trigonal GeSb$_4$Te$_7$, +1% biaxial strain in the (0001) plane; rev-vdW-DF2; lattice parameter a 4.347 angstrom; c-axis lattice parameter 23.39 angstrom; ρ 6.301 g/cm³; mean nearest-neighbor separation 3.044 angstrom; shortest Ge nearest-neighbour distance 3.016 angstrom; maximum distance from Ge to its first-shell neighbors 3.016 angstrom [experimental value: unstrained GeSb4Te7 (trigonal, P-3m1): a = 4.25, c = 23.852 Å, density 6.503 g/cm³ (calculated from lattice parameters)]
Na$_8$VBi$_4$ [Fd$\bar{3}$m, cubic]; PBE; lattice parameter a 14.94 angstrom
SbVS$_4$ [P6$_3$/mmc, hexagonal], no spin; PBE+D3(BJ); lattice parameter a 3.369 angstrom; c-axis lattice parameter 23.26 angstrom; ρ 4.370 g/cm³; mean nearest-neighbor separation 2.503 angstrom
YTaO$_4$ [P2$_1$, monoclinic], -2% biaxial strain in the (001) plane; PBEsol; lattice parameter a 5.032 angstrom; unit-cell edge length b 5.076 angstrom; c-axis lattice parameter 5.431 angstrom; ρ 8.046 g/cm³; mean nearest-neighbor separation 2.028 angstrom; shortest Ta nearest-neighbour distance 1.949 angstrom [experimental value: unstrained YTaO4 (phase not stated): density 7.5 g/cm³ (Nb-activated phosphor)]
TeBr$_2$ [P4$_2$/mnm, tetragonal], at 1 GPa; r²SCAN+D3(BJ); lattice parameter a 7.817 angstrom; c-axis lattice parameter 3.790 angstrom; ρ 4.122 g/cm³; mean nearest-neighbor separation 2.772 angstrom; shortest Te nearest-neighbour distance 2.772 angstrom; maximum distance from Te to its first-shell neighbors 2.772 angstrom [experimental value: TeBr2 (phase not stated) at ambient pressure: density 5.24 g/cm³]
Tm$_2$MnSi$_3$ [P6$_3$/mmc, hexagonal]; PBE; lattice parameter a 8.117 angstrom; c-axis lattice parameter 7.669 angstrom
In$_3$AlGa$_2$P$_3$As$_3$ [P31m, trigonal], +0.5% biaxial strain in the (0001) plane; PBE; lattice parameter a 7.162 angstrom; c-axis lattice parameter 13.62 angstrom; ρ 4.546 g/cm³; mean nearest-neighbor separation 2.510 angstrom; shortest P nearest-neighbour distance 2.481 angstrom; maximum distance from P to its first-shell neighbors 2.587 angstrom
Ba$_2$ZrSnO$_6$ [P4/mmm, tetragonal]; PBEsol; lattice parameter a 4.175 angstrom; c-axis lattice parameter 8.278 angstrom; ρ 6.683 g/cm³; mean nearest-neighbor separation 2.243 angstrom; shortest Sn nearest-neighbour distance 2.051 angstrom; maximum distance from Sn to its first-shell neighbors 2.087 angstrom
EuCo$_9$Ge$_4$ [I4/mcm, tetragonal]; PBE+U; lattice parameter a 7.908 angstrom; c-axis lattice parameter 11.88 angstrom
BiPb$_2$TaO$_6$ [P4/mmm, tetragonal], at 12 GPa; PBE; lattice parameter a 4.152 angstrom; c-axis lattice parameter 8.338 angstrom; ρ 10.40 g/cm³; mean nearest-neighbor separation 2.200 angstrom; average distance from the Bi site to its 6 nearest neighbors 2.133 angstrom
LiVNBr [P$\bar{6}$m2, hexagonal], at 4 GPa; PBE+D3(BJ); lattice parameter a 2.988 angstrom; c-axis lattice parameter 12.18 angstrom; ρ 5.355 g/cm³; mean nearest-neighbor separation 2.176 angstrom
NaInI$_2$O$_6$ [Pc, monoclinic]; PBEsol; lattice parameter a 5.954 angstrom; unit-cell edge length b 11.26 angstrom; c-axis lattice parameter 8.745 angstrom; ρ 3.769 g/cm³; mean nearest-neighbor separation 1.922 angstrom; cell angle beta (conventional cell) 132.9 °